Calculated properties

ordered ZnSn0.5Ge0.5S3 (R3, #146) by PBE (remark: doubtful: the cell and its end members may not have kept one structure) => formation energy referenced to the R3c phases of ZnSnS3 and ZnGeS3 5.220 meV atom⁻¹